Computed values

crystal & space group & case & functional & remark & result \\
\hline
the reaction SiFI* → SiF* + I* on Si/Ti-terminated C54-TiSi2(131) (axes a < b < c) & - & - & optB88-vdW//rev-vdW-DF2 & the same calculation in rev-vdW-DF2 missed its lab check; no saddle was found on the path & forward barrier on the proposed reaction coordinate, measured from the adsorbed reactant 0.08 eV \\
Be-doped rock-salt MgO (4 Be replacing Mg in 16 formula units) & - & one quasi-random cell, (001) film at +1% biaxial strain, space group P1 & DFT (LDA) & not checked against measurements & strain energy relative to the unstrained cell 2.8 meV per formula unit; mean in-plane stress σ∥ (tension positive) 2.6 GPa \\
gas-phase dissociation BCl2(NHMe)⁺ → BCl(NHMe)⁺ + Cl & - & - & ωB97M-V//ωB97X-D3(BJ) & not checked against measurements & dissociation energy D_0 2.06 eV \\
SiGe:P (F-43m, N_P = 2.2×10²⁰ cm⁻³, 0.926% of Ge sites) & - & ordered alloy, periodic array of neutral dopants, at the undoped r2SCAN lattice, no spin-orbit coupling & LAK on r2SCAN geometries & not checked against measurements & VBM energy of the doped crystal relative to the pristine VBM, after alignment at the host cores -0.018 eV; fraction of spectral weight preserved at the valence band edge 99 %; P contribution to the valence band maximum 0.3 %; host-core-aligned shift of the conduction band minimum (CBM) with doping -0.030 eV; spectral weight PKm(k) of the conduction band edge state 97 %; P share of the CB edge 1.6 % \\
N2H4* → NH2NH* + H* on Ru(0001) precovered with 5.9 NH/nm² & - & 1.02 nm² cell & rev-vdW-DF2 & this method missed its lab check on clean surfaces' barriers; any barrier to entering the layer is left out & transition-state energy referenced to the vapor-phase reactant -0.59 eV \\
polar orthorhombic (Pca21) Hf0.5Zr0.5O2 with Ca on 3.12% of the cation sites and compensating vacancies on 1.56% of the O sites & - & (111) film at +3% biaxial strain, one quasi-random Zr16Hf15CaO63 cell & DFT (LDA) & not checked against measurements & a-axis length 5.253 Å; unit-cell dimension along the b axis 5.068 Å; lattice parameter c 5.077 Å \\
ligand-exchange pathway from MoOF4 + AlH3 to MoH(O)F3 + AlH2F in the gas phase & - & - & CCSD(T)//ωB97X-D3(BJ) & not checked against measurements; its basis overbinds saddles with such heavy atoms, so the barrier is probably too low & ΔHTS (298 K, singlet, step 2 of 2, vs. separated reactants) -125.3 kJ/mol \\
amorphous SiO2 with 4.1 OH per nm² & - & reaction O-[C5H15N2Si]* + Hf(NMe2)4 → O-Hf(NMe2)3* + [C5H15N2Si]NMe2 (Hf(NMe2)4 = tetrakis(dimethylamido)hafnium) at a full inhibitor layer of tris(dimethylamino)(methyl)silane (bound by SiMe(NMe2)3 + H* → SiC5H15N2* + C2H7N; 1.4 per nm²), 1.45 nm² cell, gas at 10 Pa & transition-state theory on rev-vdW-DF2//r2SCAN+rVV10 & not checked against measurements; from a constrained structure, not a true saddle; one patch of a glass that a learned potential made; the slab has a lower form; the true top may be higher; with estimated vibrations & log10 of the first-order rate constant for reaction of the adsorbed species, in s⁻¹, at 250 °C -7.0 \\
antipolar Pbca ZrO2 with a cation-site Y fraction of 6.25% and O-site vacancy fractions of 1.56% compensating plus 3.12% uncompensated & - & stress-free, one quasi-random Zr30Y2O61 cell & DFT (LDA) & not checked against measurements & shortest axis of the pseudocubic unit cell 5.000 Å; middle pseudocubic lattice parameter 5.042 Å; longest pseudocubic lattice constant 5.207 Å \\
gaseous AlMe2(acac) & - & name: (acetylacetonato)dimethylaluminium & ωB97X-D3(BJ) & - & Hirshfeld charge of the aluminum atom 0.50 e; Hirshfeld charge per methyl ligand -0.23 e; total Hirshfeld charge of the acac fragment -0.06 e \\
bare monoclinic HfO2(-111) & - & surface O atom (bonded to 2 Hf, and to Al of the adsorbate; level with the adsorbate-free surface's top heavy atom) beside intact adsorbed AlEt3, coverage 0.76 per nm² & HSE06 ΔSCF on r2SCAN+rVV10 geometries & its lab check passed, but had no case like this & O 1s XPS peak position on a binding-energy scale zeroed at the adsorbate-free surface's vacuum level and calibrated with one measured line 535.10 eV; binding energy offset of the oxygen 1s photoemission peak from the substrate's own peak -0.39 eV \\
a-InZnO (In:Zn = 1:3) & - & Zn atom (neighbours O at 1.84, 1.89 and 1.97 Å; nearest metal Zn at 2.80 Å; 2.35 Å from the defect) at an O vacancy (charge +2; the missing O was bonded to 2 In and 1 Zn; nearest metals In at 2.3 Å, Zn at 2.3 Å, In at 2.7 Å, Zn at 2.8 Å and Zn at 2.9 Å) & HSE06 ΔSCF on r2SCAN geometries & not checked against measurements; a learned potential made the glass; without the cell's charged background, about 0.2 eV higher per unit of positive charge & zinc 2p core-level binding energy minus its mean value in the film without defects 0.70 eV \\
amorphous oxide with a metal composition of In:Ga:Zn = 2:1:2 & - & Ga atom (bonded to 5 O; 2.52 Å from the defect) at interstitial H (charge +1; as a hydroxyl; nearest metals Zn at 2.4 Å, In at 2.5 Å, Ga at 2.5 Å, Ga at 2.5 Å and Zn at 2.6 Å) & DFT-r2SCAN & not checked against measurements; a learned potential made the glass; without the cell's charged background, about 0.2 eV higher per unit of positive charge; with the core hole its sign may differ & Ga 1s binding energy shift in the initial-state approximation, relative to the Ga mean in the pristine film 0.00 eV; initial-state Ga 1s core-level shift (CLS) from the same atom's binding energy in the pristine structure 0.07 eV \\
amorphous In-Zn oxide (In:Zn = 5:1) & - & O atom (bonded to 4 In and 1 Zn; 2.93 Å from the defect) at interstitial H (charge -1; as a hydroxyl; nearest metals Zn at 2.1 Å, In at 2.5 Å, In at 2.5 Å, In at 2.6 Å and In at 3.2 Å) & DFT-r2SCAN & not checked against measurements; a learned potential made the glass; it may ionize in a larger cell; metals trap two of the electrons, and in HSE06 such forms are almost never as stable as charge +1; without the cell's charged background, about 0.2 eV higher per unit of positive charge; with the core hole its sign may differ & O 1s binding energy shift in the initial-state approximation, relative to the O mean in the pristine film -0.03 eV; initial-state O 1s core-level shift (CLS) from the same atom's binding energy in the pristine structure 0.01 eV \\
amorphous oxide with a metal composition of In:Ga:Zn = 1:2:1 & - & O atom (bonded to 2 In and 1 Ga; 3.45 Å from the defect) at an O vacancy (charge +2; the missing O was bonded to 3 In; nearest metals In at 2.3 Å, In at 2.5 Å, In at 2.7 Å, Ga at 3.3 Å and Ga at 3.9 Å) & LAK on r2SCAN geometries & such values missed their lab check; a learned potential made the glass & oxygen-17 quadrupolar coupling C_Q 5.19 MHz \\
gas-phase reaction SbH2(SiMe3) → SbH + SiHMe3 & - & - & CCSD(T)//PBE0-D3(BJ) & not checked against measurements & ΔH_298K for the reaction 118.5 kJ/mol \\
orthorhombic PdSi & Pnma, #62 & Pd self-interstitial & RPBE & the same calculation in r2SCAN missed its lab check on diffusion in compounds & energy barrier for migration in the a direction, Em 1.41 eV; total activation enthalpy of diffusion along [100], ΔHf + ΔHm, at stoichiometry and 300 °C 3.32 eV; migration barrier along b 1.21 eV; E_f + Em for diffusion along [010], stoichiometric crystal at 300 °C 3.12 eV; c-axis migration barrier 1.41 eV; activation energy for diffusion along c (formation + migration), stoichiometric crystal at 300 °C 3.32 eV \\
the reaction Mo(CH2CHCH2)Cp(CO)2* + H* → Mo(CH2CHCH2)(CO)2* + CpH* on Mo(110) & - & - & optB88-vdW//rev-vdW-DF2 & this method puts whole depositions too far uphill & energy of reaction with all species adsorbed separately 0.17 eV \\
AlF2I adsorbed on Al/Rh-terminated RhAl(110) & - & - & detailed balance with unit sticking on r2SCAN+rVV10//rev-vdW-DF2 & the same calculation in rev-vdW-DF2 missed its lab check on binding energies; a pose with a barely broken bond is lower; some starts fell apart, so it may be short-lived & log10(kd/s⁻¹) for desorption at 200 °C -6.0; log10(kd/s⁻¹) for desorption at 300 °C -1.9; log10(kd/s⁻¹) for desorption at 400 °C 0.9 \\
β-Si3N4(0001) surface with 6.0 NH2 groups and 6.0 NH groups per nm² & - & etch step (*N)2(*NH)Sn(NH2) + HF(g) → (*N)2(*NH)SnF + NH3(g) (HF replacing NH2; Sn in place of the reacting Si atom), 1.50 nm² cell & r2SCAN+rVV10 & - & Δμ⊥ per cell (outward positive, post-step minus pre-step surface, any gas product gone) -0.25 e Å \\
Σ13 (510)/[001] symmetric tilt CSL boundary in an fcc Cu bicrystal & - & - & DFT-r2SCAN & - & distance from the center of the largest interstitial hole to the nearest nucleus 2.04 Å \\
dissociation of adsorbed CH3C(CH)(CH2)NH2 into adsorbed CH3C(C)(CH2)NH2 and H on Mo/N-terminated β-Mo2N(001) & - & - & r2SCAN+rVV10//rev-vdW-DF2 & not checked against measurements & energy of reaction with all species adsorbed separately -0.13 eV \\
InP & F-43m & in shear on (110) along [001], other stresses relaxed & DFT-r2SCAN & - & minimum acoustic wave modulus ρv_min² (26.2% shear strain) 2.6 GPa \\
α-quartz GeO2 & - & O-site P & DFT-r2SCAN & - & unpaired electron count at charge +5 0.0; unpaired electron count at charge +4 1; unpaired electron count at charge +3 0.0; unpaired electron count at charge +1 0.0; unpaired electron count at charge 0 1; unpaired electron count at charge -1 0.0 \\